Computed values

Calculations on the Ti-Mo-Al compound Ti$_{3}$MoAl$_{2}$ (No. 164) with GGA-PBEsol yield a C$_{33}$ of 275.4 GPa, a C$_{44}$ of 67.03 GPa, a ν$_{H}$ of 0.294, a polycrystalline P-wave velocity of 6.794 km s⁻¹, a transverse sound velocity v$_{t}$ of the polycrystalline aggregate of 3.671 km s⁻¹ and a Debye temperature from elastic constants of 487.9 K.

Calculations on pyrite platinum diphosphide with HSE06 yield a calculated energy band gap of 1.80 eV.

With r²SCAN, we obtain for Ni3Zn3Si (R-3m) a phonon contribution to the basal-plane electrical resistivity at 300 K of 20.97 uOhm cm, a phonon-limited electrical resistivity ρ$_{c}$ at 300 K of 17.04 uOhm cm, a λ$_{e}$-ph of 0.451 and an electron mean free path λ (300 K) of 5.526 nm.

With r²SCAN+SOC, we obtain for EuAgSeF (No. 129) a mean density of states in a window of roughly ±0.2 eV centred on E$_{F}$ of 1.287 states/eV per atom, a max. atomic spin moment m$_{s}$ of 6.512 Bohr magnetons and a highest atom-resolved orbital moment m$_{L}$ in absolute value of 0.178 Bohr magnetons.